Relaxed structures from a DFT study of these cases:
- a layer of atomic O on the Si-terminated hexagonal MoSi2(10-11) surface; 9.8 O atoms/nm²
- subsurface interstitial O under the Si-terminated hexagonal MoSi2(10-11) surface
- inward diffusion of O at the Si-terminated hexagonal MoSi2(10-11) surface
- outward diffusion of O at the Si-terminated hexagonal MoSi2(10-11) surface
- the transition state for diffusion of O into the Si-terminated hexagonal MoSi2(10-11) surface

They can include metastable forms, forms that only their symmetry keeps from distorting, and reference structures, such as a clean host or a free molecule. Many lattices were held, and may come from another functional. Learned potentials proposed many of the starting structures, and made any amorphous part.

A slab (18 Mo, 7 O and 40 Si atoms), relaxed in rev-vdW-DF2 with the first 18 atoms held:
65
Lattice="8.0505 0 0 -2.6412 8.8361 0 0 0 23.8" pbc="T T F"
Si 4.406 2.539 5.5
Si 6.859 3.272 5.518
Si 3.085 6.957 5.5
Si 5.538 7.69 5.518
Si 1.932 0.578 6.096
Si 0.611 4.996 6.096
Mo 4.406 0.114 6.648
Si 6.879 0.835 6.639
Mo 3.085 4.532 6.648
Si 5.559 5.253 6.639
Mo 0.622 2.592 7.217
Mo -0.699 7.01 7.217
Si 3.085 2.107 7.795
Mo 5.548 2.862 7.786
Si 1.764 6.525 7.795
Mo 4.228 7.28 7.786
Si 0.632 0.189 8.338
Si -0.689 4.607 8.338
Si 5.495 0.481 8.893
Si 1.747 4.174 8.875
Si 4.176 4.893 8.897
Si 0.426 8.594 8.869
Si 7.308 2.179 9.5
Si 5.986 6.597 9.498
Si 2.885 6.86 10.048
Mo 1.734 1.729 10.072
Si 4.208 2.436 10.052
Mo 0.408 6.138 10.062
Mo 5.968 4.202 10.621
Mo 4.652 8.629 10.605
Mo 4.176 0.039 11.174
Si 0.376 3.711 11.221
Mo 2.845 4.465 11.197
Si -0.935 8.128 11.203
Si 4.647 6.182 11.742
Si 5.979 1.77 11.772
Si 0.371 1.361 12.307
Si -0.931 5.793 12.294
Si 2.796 2.083 12.419
Si 1.464 6.529 12.394
Si 4.561 3.73 13.026
Si 3.252 8.182 13.042
Mo -0.939 3.365 13.448
Mo -2.299 7.742 13.365
Si 1.496 4.039 13.485
Si 0.163 8.518 13.498
Mo 4.696 1.332 14.018
Mo 3.29 5.758 14.081
Si 5.722 5.347 14.393
Si 7.104 0.92 14.497
Mo 1.446 1.644 14.578
Mo 0.06 6.198 14.582
Si 1.783 7.899 15.321
Si 2.887 3.674 15.577
Si -1.362 7.809 15.878
Si -0.178 3.657 15.975
Si 5.294 2.496 16.062
Si 4.01 6.908 16.1
O 1.731 0.477 16.273
O 1.424 3.116 16.3
O -0.016 5.219 16.406
O 4.086 3.414 16.744
O 2.816 7.871 16.719
O 6.704 2.86 16.884
O 5.437 7.239 16.872

A slab (18 Mo, 7 O and 40 Si atoms), relaxed in rev-vdW-DF2 with the first 18 atoms held:
65
Lattice="8.0505 0 0 -2.6412 8.8361 0 0 0 23.8" pbc="T T F"
Si 4.406 2.539 5.5
Si 6.859 3.272 5.518
Si 3.085 6.957 5.5
Si 5.538 7.69 5.518
Si 1.932 0.578 6.096
Si 0.611 4.996 6.096
Mo 4.406 0.114 6.648
Si 6.879 0.835 6.639
Mo 3.085 4.532 6.648
Si 5.559 5.253 6.639
Mo 0.622 2.592 7.217
Mo -0.699 7.01 7.217
Si 3.085 2.107 7.795
Mo 5.548 2.862 7.786
Si 1.764 6.525 7.795
Mo 4.228 7.28 7.786
Si 0.632 0.189 8.338
Si -0.689 4.607 8.338
Si 5.495 0.48 8.893
Si 1.747 4.174 8.875
Si 4.176 4.893 8.897
Si 0.426 8.594 8.869
Si 7.308 2.179 9.5
Si 5.987 6.598 9.498
Si 2.885 6.861 10.048
Mo 1.735 1.729 10.073
Si 4.209 2.436 10.052
Mo 0.409 6.139 10.062
Mo 5.968 4.202 10.621
Mo 4.653 8.628 10.606
Mo 4.177 0.04 11.173
Si 0.376 3.712 11.22
Mo 2.845 4.466 11.197
Si -0.934 8.129 11.202
Si 4.648 6.183 11.742
Si 5.98 1.77 11.773
Si 0.371 1.361 12.308
Si -0.928 5.794 12.295
Si 2.796 2.084 12.42
Si 1.465 6.532 12.394
Si 4.56 3.729 13.026
Si 3.254 8.183 13.043
Mo -0.939 3.368 13.445
Mo -2.297 7.742 13.366
Si 1.497 4.039 13.483
Si 0.165 8.519 13.495
Mo 4.698 1.331 14.017
Mo 3.288 5.76 14.083
Si 5.72 5.349 14.388
Si 7.106 0.925 14.499
Mo 1.446 1.647 14.579
Mo 0.063 6.201 14.582
Si 1.781 7.904 15.323
Si 2.875 3.692 15.588
Si -1.358 7.815 15.876
Si -0.188 3.659 15.972
Si 5.282 2.498 16.062
Si 4.01 6.913 16.099
O 1.736 0.482 16.274
O 1.414 3.121 16.302
O -0.026 5.222 16.403
O 4.076 3.416 16.747
O 2.816 7.874 16.721
O 6.693 2.865 16.881
O 5.439 7.247 16.868

A slab (18 Mo, 7 O and 40 Si atoms), relaxed in rev-vdW-DF2 with the first 18 atoms held:
65
Lattice="8.0505 0 0 -2.6412 8.8361 0 0 0 23.8" pbc="T T F"
Si 4.406 2.539 5.5
Si 6.859 3.272 5.518
Si 3.085 6.957 5.5
Si 5.538 7.69 5.518
Si 1.932 0.578 6.096
Si 0.611 4.996 6.096
Mo 4.406 0.114 6.648
Si 6.879 0.835 6.639
Mo 3.085 4.532 6.648
Si 5.559 5.253 6.639
Mo 0.622 2.592 7.217
Mo -0.699 7.01 7.217
Si 3.085 2.107 7.795
Mo 5.548 2.862 7.786
Si 1.764 6.525 7.795
Mo 4.228 7.28 7.786
Si 0.632 0.189 8.338
Si -0.689 4.607 8.338
Si 5.501 0.479 8.894
Si 1.75 4.178 8.864
Si 4.18 4.895 8.892
Si 0.43 8.59 8.885
Si 7.304 2.179 9.489
Si 5.991 6.597 9.494
Si 4.207 2.445 10.047
Mo 1.728 1.718 10.057
Mo 0.421 6.154 10.075
Si 2.884 6.858 10.053
Mo 5.987 4.206 10.632
Mo 4.65 8.625 10.608
Mo 4.207 0.08 11.25
Si 0.396 3.703 11.192
Mo 2.854 4.442 11.173
Si -0.926 8.129 11.19
Si 4.635 6.195 11.737
Si 6.007 1.792 11.758
Si 0.373 1.347 12.262
Si -0.947 5.777 12.296
Si 2.84 2.072 12.382
Si 1.478 6.534 12.429
Si 4.648 3.825 12.973
Si 3.238 8.179 13.138
Si 1.464 4.101 13.44
Mo -2.266 7.721 13.36
Mo -0.939 3.337 13.467
Si 0.203 8.476 13.475
Mo 3.321 5.747 13.981
Mo 4.607 1.461 14.277
Si 7.081 0.947 14.498
Mo 1.404 1.556 14.47
Mo 0.06 6.143 14.572
Si 5.716 5.322 14.694
Si 3.078 3.388 15.154
Si 5.855 2.961 15.845
Si -1.574 8.253 15.771
Si 1.39 8.557 15.894
Si 0.221 3.523 16.005
Si 3.779 7.014 16.031
O 5.43 4.553 16.208
O 1.79 2.904 16.27
O 0.342 5.12 16.281
O -0.029 7.749 16.383
O 5.202 7.629 16.699
O 2.57 7.838 16.822
O 7.137 2.726 16.939

A slab (18 Mo, 7 O and 40 Si atoms), relaxed in rev-vdW-DF2 with the first 18 atoms held:
65
Lattice="8.0505 0 0 -2.6412 8.8361 0 0 0 23.8" pbc="T T F"
Si 4.406 2.539 5.5
Si 6.859 3.272 5.518
Si 3.085 6.957 5.5
Si 5.538 7.69 5.518
Si 1.932 0.578 6.096
Si 0.611 4.996 6.096
Mo 4.406 0.114 6.648
Si 6.879 0.835 6.639
Mo 3.085 4.532 6.648
Si 5.559 5.253 6.639
Mo 0.622 2.592 7.217
Mo -0.699 7.01 7.217
Si 3.085 2.107 7.795
Mo 5.548 2.862 7.786
Si 1.764 6.525 7.795
Mo 4.228 7.28 7.786
Si 0.632 0.189 8.338
Si -0.689 4.607 8.338
Si 5.493 0.486 8.898
Si 1.746 4.174 8.878
Si 4.175 4.896 8.897
Si 0.426 8.593 8.87
Si 7.314 2.188 9.502
Si 5.984 6.598 9.5
Mo 1.736 1.724 10.076
Si 4.193 2.442 10.056
Mo 0.406 6.134 10.069
Si 2.874 6.86 10.052
Mo 5.973 4.2 10.614
Mo 4.653 8.624 10.585
Mo 4.161 0.032 11.176
Mo 2.855 4.462 11.191
Si -0.935 8.126 11.22
Si 0.399 3.716 11.252
Si 5.965 1.766 11.732
Si 4.633 6.18 11.733
Si 0.375 1.355 12.289
Si -0.987 5.764 12.302
Si 1.427 6.504 12.407
Si 2.785 2.112 12.464
Si 3.235 8.144 13.031
Si 4.553 3.758 13.107
Mo 5.717 7.764 13.338
Mo -0.949 3.318 13.378
Si 1.537 4.024 13.59
Si 0.111 8.522 13.568
Mo 4.712 1.321 13.952
Mo 3.231 5.787 14.113
Si 7.084 0.895 14.443
Si 5.631 5.456 14.533
Mo 1.348 1.659 14.643
Mo -0.054 6.108 14.567
Si 1.813 7.805 15.244
Si -0.126 3.967 15.9
Si -1.516 7.72 15.941
Si 5.26 2.542 15.975
O 1.54 0.464 16.252
Si 2.85 4.332 16.272
O 1.405 3.38 16.432
Si 3.708 6.749 16.519
O 3.995 3.217 16.746
O 6.653 3.169 16.685
O 2.638 8.026 16.71
O 5.24 7.268 16.923
O 3.091 5.504 17.448

A slab (18 Mo, 7 O and 40 Si atoms), relaxed in rev-vdW-DF2 with the first 18 atoms held:
65
Lattice="8.0505 0 0 -2.6412 8.8361 0 0 0 23.8" pbc="T T F"
Si 4.406 2.539 5.5
Si 6.859 3.272 5.518
Si 3.085 6.957 5.5
Si 5.538 7.69 5.518
Si 1.932 0.578 6.096
Si 0.611 4.996 6.096
Mo 4.406 0.114 6.648
Si 6.879 0.835 6.639
Mo 3.085 4.532 6.648
Si 5.559 5.253 6.639
Mo 0.622 2.592 7.217
Mo -0.699 7.01 7.217
Si 3.085 2.107 7.795
Mo 5.548 2.862 7.786
Si 1.764 6.525 7.795
Mo 4.228 7.28 7.786
Si 0.632 0.189 8.338
Si -0.689 4.607 8.338
Si 5.498 0.479 8.894
Si 1.745 4.176 8.868
Si 4.179 4.888 8.895
Si 0.431 8.593 8.871
Si 7.306 2.181 9.501
Si 5.984 6.598 9.497
Si 4.209 2.44 10.045
Si 2.894 6.859 10.042
Mo 1.727 1.719 10.072
Mo 0.412 6.146 10.062
Mo 5.987 4.206 10.634
Mo 4.65 8.632 10.613
Mo 4.182 0.035 11.194
Si 0.393 3.709 11.216
Mo 2.851 4.463 11.174
Si -0.936 8.137 11.207
Si 5.972 1.771 11.752
Si 4.647 6.204 11.763
Si 0.397 1.368 12.326
Si -0.952 5.799 12.285
Si 2.8 2.112 12.382
Si 1.494 6.497 12.372
Si 4.585 3.76 12.993
Si 3.259 8.192 13.069
Mo -2.299 7.79 13.399
Mo 7.044 3.294 13.468
Si 1.499 4.039 13.516
Si 0.159 8.491 13.497
Mo 4.593 1.346 13.957
Mo 3.349 5.767 14.03
Si 7.093 0.955 14.539
Si 5.79 5.351 14.465
Mo 0.094 6.1 14.543
Mo 1.514 1.637 14.605
Si 1.783 7.729 15.258
Si 3.328 3.477 15.364
O 6.034 1.294 15.894
Si 6.103 2.988 15.928
Si -1.371 7.695 15.864
Si 0.47 4.24 16.123
Si 4.015 6.867 16.082
O 1.652 0.426 16.229
O 1.868 3.29 16.325
O 4.604 3.445 16.494
O 2.736 7.733 16.687
O 5.406 7.207 16.902
O -0.737 3.459 16.973

A slab (18 Mo, 7 O and 40 Si atoms), relaxed in rev-vdW-DF2 with the first 18 atoms held:
65
Lattice="8.0505 0 0 -2.6412 8.8361 0 0 0 23.8" pbc="T T F"
Si 4.406 2.539 5.5
Si 6.859 3.272 5.518
Si 3.085 6.957 5.5
Si 5.538 7.69 5.518
Si 1.932 0.578 6.096
Si 0.611 4.996 6.096
Mo 4.406 0.114 6.648
Si 6.879 0.835 6.639
Mo 3.085 4.532 6.648
Si 5.559 5.253 6.639
Mo 0.622 2.592 7.217
Mo -0.699 7.01 7.217
Si 3.085 2.107 7.795
Mo 5.548 2.862 7.786
Si 1.764 6.525 7.795
Mo 4.228 7.28 7.786
Si 0.632 0.189 8.338
Si -0.689 4.607 8.338
Si 5.493 0.484 8.899
Si 1.748 4.171 8.88
Si 4.171 4.895 8.896
Si 0.428 8.594 8.873
Si 7.305 2.184 9.508
Si 5.976 6.593 9.499
Mo 1.731 1.72 10.073
Si 4.195 2.436 10.068
Mo 0.407 6.135 10.063
Si 2.877 6.856 10.061
Mo 5.969 4.199 10.601
Mo 4.641 8.626 10.599
Mo 4.167 0.031 11.188
Si 0.4 3.713 11.238
Mo 2.859 4.46 11.187
Si -0.943 8.124 11.192
Si 5.954 1.766 11.753
Si 4.63 6.174 11.753
Si 0.357 1.358 12.282
Si -0.991 5.76 12.272
Si 1.453 6.493 12.418
Si 2.79 2.112 12.462
Si 3.252 8.157 13.099
Si 4.543 3.769 13.172
Mo -2.285 7.755 13.336
Mo -0.957 3.342 13.364
Si 0.143 8.492 13.461
Si 1.546 4.039 13.565
Mo 4.68 1.31 14.013
Mo 3.266 5.781 14.115
Si 7.058 0.962 14.54
Mo -0.022 6.051 14.533
Mo 1.286 1.656 14.577
Si 5.646 5.518 14.596
Si 1.513 8.038 15.505
Si -0.086 3.851 15.846
Si -1.603 8.203 15.86
Si 5.246 2.569 16.007
Si 2.89 4.355 16.276
O -0.022 7.55 16.262
O 1.454 3.343 16.431
Si 3.72 6.834 16.444
O 6.67 3.157 16.695
O 4.028 3.26 16.829
O 5.262 7.458 16.814
O 2.619 8.059 16.76
O 3.152 5.575 17.404

A slab (18 Mo, 7 O and 40 Si atoms), relaxed in rev-vdW-DF2 with the first 18 atoms held:
65
Lattice="8.0505 0 0 -2.6412 8.8361 0 0 0 23.8" pbc="T T F"
Si 4.406 2.539 5.5
Si 6.859 3.272 5.518
Si 3.085 6.957 5.5
Si 5.538 7.69 5.518
Si 1.932 0.578 6.096
Si 0.611 4.996 6.096
Mo 4.406 0.114 6.648
Si 6.879 0.835 6.639
Mo 3.085 4.532 6.648
Si 5.559 5.253 6.639
Mo 0.622 2.592 7.217
Mo -0.699 7.01 7.217
Si 3.085 2.107 7.795
Mo 5.548 2.862 7.786
Si 1.764 6.525 7.795
Mo 4.228 7.28 7.786
Si 0.632 0.189 8.338
Si -0.689 4.607 8.338
Si 5.492 0.482 8.901
Si 1.744 4.173 8.865
Si 4.175 4.893 8.892
Si 0.427 8.592 8.876
Si 7.304 2.182 9.51
Si 5.987 6.601 9.501
Si 2.879 6.865 10.048
Mo 1.732 1.719 10.074
Si 4.202 2.433 10.06
Mo 0.413 6.143 10.06
Mo 5.975 4.194 10.624
Mo 4.648 8.633 10.601
Mo 4.178 0.045 11.213
Si 0.394 3.707 11.239
Mo 2.845 4.46 11.157
Si -0.922 8.131 11.227
Si 4.625 6.189 11.719
Si 5.959 1.762 11.787
Si 0.361 1.36 12.312
Si -0.987 5.757 12.288
Si 2.789 2.097 12.43
Si 1.445 6.502 12.387
Si 4.564 3.783 12.985
Si 3.236 8.196 13.116
Mo 5.729 7.738 13.323
Mo 7.007 3.29 13.476
Si 1.517 4.014 13.526
Si 0.153 8.495 13.613
Mo 4.62 1.333 14.037
Mo 3.292 5.771 14.029
Mo 1.445 1.605 14.541
Si 5.698 5.438 14.542
Mo 0.012 6.078 14.52
Si 7.253 0.85 14.607
Si 1.779 7.596 15.328
O 6.072 1.097 15.844
Si 6.035 2.818 15.803
Si -1.535 7.963 15.801
Si 0.251 4.126 16.023
Si 3.212 4.152 15.994
O 4.363 2.899 16.056
O 1.741 3.281 16.316
Si 3.818 6.617 16.469
O 5.247 7.384 16.818
O 2.53 7.634 16.83
O -0.954 3.386 16.955
O 3.587 5.161 17.284

A slab (18 Mo, 7 O and 40 Si atoms), relaxed in rev-vdW-DF2 with the first 18 atoms held:
65
Lattice="8.0505 0 0 -2.6412 8.8361 0 0 0 23.8" pbc="T T F"
Si 4.406 2.539 5.5
Si 6.859 3.272 5.518
Si 3.085 6.957 5.5
Si 5.538 7.69 5.518
Si 1.932 0.578 6.096
Si 0.611 4.996 6.096
Mo 4.406 0.114 6.648
Si 6.879 0.835 6.639
Mo 3.085 4.532 6.648
Si 5.559 5.253 6.639
Mo 0.622 2.592 7.217
Mo -0.699 7.01 7.217
Si 3.085 2.107 7.795
Mo 5.548 2.862 7.786
Si 1.764 6.525 7.795
Mo 4.228 7.28 7.786
Si 0.632 0.189 8.338
Si -0.689 4.607 8.338
Si 5.498 0.487 8.894
Si 1.744 4.171 8.879
Si 4.17 4.89 8.902
Si 0.427 8.595 8.87
Si 7.325 2.196 9.508
Si 5.992 6.597 9.488
Si 2.869 6.87 10.04
Mo 1.75 1.728 10.1
Si 4.201 2.434 10.058
Mo 0.41 6.13 10.071
Mo 5.982 4.187 10.605
Mo 4.661 8.63 10.59
Mo 4.174 0.038 11.17
Mo 2.855 4.456 11.179
Si -0.923 8.121 11.216
Si 0.4 3.722 11.293
Si 5.966 1.775 11.74
Si 4.634 6.174 11.689
Si 0.34 1.346 12.292
Si -0.983 5.757 12.296
Si 1.466 6.465 12.387
Si 2.768 2.168 12.509
Si 4.608 3.781 13.013
Si 3.234 8.171 13.001
Mo 5.713 7.697 13.303
Mo -1 3.359 13.397
Si 0.162 8.488 13.538
Si 1.447 3.989 13.921
Mo 4.687 1.328 14.002
Mo 3.313 5.846 14.028
Si 7.018 0.906 14.475
Mo 0.049 6.166 14.512
Mo 1.259 1.455 14.585
Si 5.726 5.387 14.56
O 2.638 4.19 15.28
Si 1.865 7.83 15.256
Si -1.457 7.928 15.773
Si 5.215 2.369 16.17
Si 3.844 6.734 16.442
Si 0.261 2.598 16.475
O 2.71 7.948 16.727
O 5.337 7.381 16.819
Si 2.824 4.029 16.928
O 6.71 2.685 16.96
O 4.068 2.983 17.209
O 1.308 3.526 17.431
O 3.341 5.484 17.457

A slab (18 Mo, 7 O and 40 Si atoms), relaxed in rev-vdW-DF2 with the first 18 atoms held:
65
Lattice="8.0505 0 0 -2.6412 8.8361 0 0 0 23.8" pbc="T T F"
Si 4.406 2.539 5.5
Si 6.859 3.272 5.518
Si 3.085 6.957 5.5
Si 5.538 7.69 5.518
Si 1.932 0.578 6.096
Si 0.611 4.996 6.096
Mo 4.406 0.114 6.648
Si 6.879 0.835 6.639
Mo 3.085 4.532 6.648
Si 5.559 5.253 6.639
Mo 0.622 2.592 7.217
Mo -0.699 7.01 7.217
Si 3.085 2.107 7.795
Mo 5.548 2.862 7.786
Si 1.764 6.525 7.795
Mo 4.228 7.28 7.786
Si 0.632 0.189 8.338
Si -0.689 4.607 8.338
Si 5.495 0.481 8.895
Si 1.751 4.17 8.881
Si 4.174 4.889 8.9
Si 0.428 8.595 8.87
Si 7.31 2.182 9.5
Si 5.988 6.598 9.494
Si 2.879 6.865 10.044
Mo 1.735 1.72 10.082
Si 4.206 2.441 10.057
Mo 0.411 6.131 10.069
Mo 5.984 4.202 10.613
Mo 4.651 8.636 10.599
Mo 4.183 0.035 11.177
Si 0.383 3.716 11.219
Mo 2.856 4.455 11.207
Si -0.927 8.121 11.196
Si 5.966 1.793 11.749
Si 4.643 6.186 11.713
Si 0.345 1.343 12.314
Si -0.965 5.775 12.321
Si 2.801 2.113 12.428
Si 1.491 6.495 12.358
Si 3.29 8.218 13.03
Si 4.587 3.801 13.132
Mo -2.303 7.737 13.327
Mo -0.947 3.344 13.419
Si 0.131 8.477 13.504
Si 1.478 3.925 13.572
Mo 4.615 1.333 13.984
Mo 3.332 5.913 14.022
Mo 1.33 1.48 14.549
Mo 0.134 6.141 14.545
Si 5.73 5.527 14.581
Si 7.003 1.082 14.682
O 1.91 4.755 15.155
Si 1.803 7.973 15.29
Si -1.566 7.88 15.795
Si -0.839 3.785 15.928
Si 4.502 2.572 16.02
Si 3.714 6.744 16.458
O 2.669 8.035 16.743
O 3.048 2.968 16.779
O 5.791 3.37 16.775
Si 2.076 4.3 16.764
O 5.243 7.283 16.871
O 0.477 3.914 17.046
O 2.939 5.526 17.411

A slab (18 Mo, 7 O and 40 Si atoms), relaxed in rev-vdW-DF2 with the first 18 atoms held:
65
Lattice="8.0505 0 0 -2.6412 8.8361 0 0 0 23.8" pbc="T T F"
Si 4.406 2.539 5.5
Si 6.859 3.272 5.518
Si 3.085 6.957 5.5
Si 5.538 7.69 5.518
Si 1.932 0.578 6.096
Si 0.611 4.996 6.096
Mo 4.406 0.114 6.648
Si 6.879 0.835 6.639
Mo 3.085 4.532 6.648
Si 5.559 5.253 6.639
Mo 0.622 2.592 7.217
Mo -0.699 7.01 7.217
Si 3.085 2.107 7.795
Mo 5.548 2.862 7.786
Si 1.764 6.525 7.795
Mo 4.228 7.28 7.786
Si 0.632 0.189 8.338
Si -0.689 4.607 8.338
Si 5.492 0.481 8.898
Si 1.744 4.173 8.874
Si 4.17 4.894 8.898
Si 0.426 8.592 8.873
Si 7.308 2.185 9.506
Si 5.984 6.6 9.503
Mo 1.735 1.722 10.088
Si 4.194 2.427 10.057
Mo 0.405 6.129 10.066
Si 2.872 6.863 10.053
Mo 5.959 4.194 10.619
Mo 4.654 8.627 10.592
Mo 4.17 0.028 11.173
Mo 2.847 4.458 11.179
Si -0.917 8.131 11.22
Si 0.389 3.705 11.255
Si 5.961 1.744 11.741
Si 4.62 6.189 11.737
Si 0.349 1.352 12.31
Si -0.976 5.78 12.286
Si 1.471 6.498 12.408
Si 2.779 2.116 12.479
Si 4.616 3.762 12.967
Si 3.249 8.168 13.082
Mo -2.312 7.774 13.309
Mo -0.981 3.302 13.384
Si 1.464 4.035 13.582
Si 0.114 8.518 13.635
Mo 4.675 1.305 13.978
Mo 3.303 5.76 14.09
Si 5.699 5.562 14.506
Mo 0.01 6.071 14.543
Si 7.025 0.967 14.638
Mo 1.277 1.626 14.599
Si 1.828 7.785 15.274
O 3.601 3.978 15.462
Si -1.59 7.86 15.848
Si -0.225 3.953 15.939
Si 4.863 2.689 16.069
Si 3.696 6.649 16.538
O 6.347 3.397 16.588
O 1.232 3.36 16.729
O 2.608 7.905 16.768
Si 2.807 3.914 16.935
O 5.222 7.243 16.885
O 3.848 2.734 17.454
O 3.103 5.411 17.545

A slab (18 Mo, 7 O and 40 Si atoms), relaxed in rev-vdW-DF2 with the first 18 atoms held:
65
Lattice="8.0505 0 0 -2.6412 8.8361 0 0 0 23.8" pbc="T T F"
Si 4.406 2.539 5.5
Si 6.859 3.272 5.518
Si 3.085 6.957 5.5
Si 5.538 7.69 5.518
Si 1.932 0.578 6.096
Si 0.611 4.996 6.096
Mo 4.406 0.114 6.648
Si 6.879 0.835 6.639
Mo 3.085 4.532 6.648
Si 5.559 5.253 6.639
Mo 0.622 2.592 7.217
Mo -0.699 7.01 7.217
Si 3.085 2.107 7.795
Mo 5.548 2.862 7.786
Si 1.764 6.525 7.795
Mo 4.228 7.28 7.786
Si 0.632 0.189 8.338
Si -0.689 4.607 8.338
Si 0.402 8.597 8.831
Si 5.477 0.492 8.891
Si 1.747 4.169 8.893
Si 4.181 4.899 8.906
Si 7.293 2.18 9.51
Si 5.985 6.604 9.542
Si 2.872 6.863 10.039
Mo 1.735 1.731 10.07
Si 4.213 2.447 10.065
Mo 0.396 6.098 10.073
Mo 5.962 4.194 10.648
Mo 4.68 8.623 10.57
Mo 4.107 0.108 11.018
Mo 2.852 4.445 11.229
Si 0.378 3.649 11.268
Si -0.91 8.113 11.298
Si 4.608 6.207 11.748
Si 5.966 1.666 11.81
Si 0.343 1.27 12.351
Si -1.019 5.756 12.364
Si 2.782 1.895 12.483
Si 1.381 6.118 12.502
O 1.987 7.694 12.534
Si 4.503 3.653 13.104
Mo 7.05 3.271 13.41
Mo 5.722 7.674 13.442
Si 1.573 3.917 13.641
Si 3.317 8.035 13.571
Mo 4.699 1.269 14.13
Mo 3.246 5.589 14.394
Mo 1.307 1.699 14.65
Si 5.647 5.267 14.554
Si -0.047 8.508 14.627
Si 7.11 0.972 14.711
Mo -0.033 5.93 14.678
Si 1.91 7.527 15.445
Si -1.779 7.336 15.914
Si -0.097 3.779 15.967
Si 5.276 2.467 16.131
Si 2.861 4.125 16.486
O 1.405 3.163 16.559
O 6.652 3.129 16.831
Si 3.651 6.502 16.811
O 3.995 3.001 16.979
O 2.582 7.793 16.965
O 5.185 7.079 17.165
O 3.053 5.252 17.733

A slab (18 Mo, 7 O and 40 Si atoms), relaxed in rev-vdW-DF2 with the first 18 atoms held:
65
Lattice="8.0505 0 0 -2.6412 8.8361 0 0 0 23.8" pbc="T T F"
Si 4.406 2.539 5.5
Si 6.859 3.272 5.518
Si 3.085 6.957 5.5
Si 5.538 7.69 5.518
Si 1.932 0.578 6.096
Si 0.611 4.996 6.096
Mo 4.406 0.114 6.648
Si 6.879 0.835 6.639
Mo 3.085 4.532 6.648
Si 5.559 5.253 6.639
Mo 0.622 2.592 7.217
Mo -0.699 7.01 7.217
Si 3.085 2.107 7.795
Mo 5.548 2.862 7.786
Si 1.764 6.525 7.795
Mo 4.228 7.28 7.786
Si 0.632 0.189 8.338
Si -0.689 4.607 8.338
Si 5.485 0.483 8.897
Si 1.743 4.179 8.868
Si 4.173 4.881 8.891
Si 0.426 8.589 8.864
Si 7.302 2.184 9.501
Si 5.975 6.584 9.504
Si 2.866 6.854 10.042
Mo 1.73 1.72 10.067
Si 4.189 2.446 10.092
Mo 0.399 6.136 10.053
Mo 4.646 8.617 10.574
Mo 5.967 4.194 10.71
Mo 4.152 0.02 11.177
Si 0.421 3.695 11.232
Mo 2.817 4.475 11.177
Si -0.932 8.131 11.186
Si 5.957 1.679 11.748
Si 4.599 6.204 11.724
Si 0.382 1.312 12.29
Si -0.945 5.863 12.284
Si 2.787 2.016 12.399
Si 1.449 6.513 12.398
O 5.5 4.174 12.805
Si 3.23 8.159 13.062
Mo -0.856 3.22 13.346
Mo 5.702 7.757 13.308
Si 1.482 4.059 13.549
Si 4.063 3.666 13.551
Si 0.078 8.517 13.626
Mo 4.688 1.29 14.023
Mo 3.157 5.82 14.235
Mo -0.066 6.067 14.541
Si 7.099 0.893 14.561
Mo 1.331 1.649 14.609
Si 5.567 5.836 14.848
Si 1.726 7.828 15.309
Si -0.17 3.882 15.831
Si -1.722 8.09 15.863
Si 5.166 2.548 16.023
O 1.367 3.335 16.435
Si 2.789 4.354 16.382
Si 3.577 6.815 16.643
O 6.586 3.18 16.669
O 2.439 8.027 16.834
O 3.949 3.254 16.852
O 5.093 7.456 16.943
O 3.023 5.53 17.563

A slab (18 Mo, 7 O and 40 Si atoms), relaxed in rev-vdW-DF2 with the first 18 atoms held:
65
Lattice="8.0505 0 0 -2.6412 8.8361 0 0 0 23.8" pbc="T T F"
Si 4.406 2.539 5.5
Si 6.859 3.272 5.518
Si 3.085 6.957 5.5
Si 5.538 7.69 5.518
Si 1.932 0.578 6.096
Si 0.611 4.996 6.096
Mo 4.406 0.114 6.648
Si 6.879 0.835 6.639
Mo 3.085 4.532 6.648
Si 5.559 5.253 6.639
Mo 0.622 2.592 7.217
Mo -0.699 7.01 7.217
Si 3.085 2.107 7.795
Mo 5.548 2.862 7.786
Si 1.764 6.525 7.795
Mo 4.228 7.28 7.786
Si 0.632 0.189 8.338
Si -0.689 4.607 8.338
Si 1.801 4.192 8.822
Si 5.477 0.462 8.902
Si 4.204 4.893 8.9
Si 0.423 8.593 8.879
Si 7.266 2.141 9.506
Si 5.982 6.605 9.507
Mo 1.715 1.708 10.104
Si 4.199 2.426 10.069
Mo 0.408 6.148 10.072
Si 2.881 6.853 10.063
Mo 5.979 4.199 10.627
Mo 4.626 8.626 10.616
Si 0.432 3.758 10.914
Mo 2.945 4.47 11.105
Mo 4.163 0.027 11.225
Si -0.941 8.113 11.247
Si 4.629 6.191 11.731
Si 5.956 1.77 11.795
Si 0.323 1.253 12.379
Si -1.027 5.769 12.355
Si 1.424 6.489 12.434
Si 2.769 2.045 12.457
O 0.517 3.872 12.591
Si 4.486 3.77 13.028
Si 3.209 8.171 13.121
Mo 5.703 7.728 13.353
Mo 6.874 3.288 13.583
Si 0.104 8.473 13.639
Si 1.72 3.913 13.813
Mo 4.618 1.295 14.066
Mo 3.256 5.762 14.112
Mo 1.293 1.533 14.639
Si 5.673 5.42 14.576
Mo -0.008 6.114 14.643
Si 7.04 0.833 14.721
Si 1.829 7.746 15.352
Si 5.922 2.833 15.797
Si -1.542 7.892 15.851
Si 0.213 4.1 16.104
Si 3.16 4.144 16.166
O 4.314 2.885 16.253
O 1.697 3.28 16.505
Si 3.808 6.636 16.531
O 5.277 7.314 16.896
O 2.621 7.775 16.856
O 7.029 3.27 16.958
O 3.52 5.216 17.396
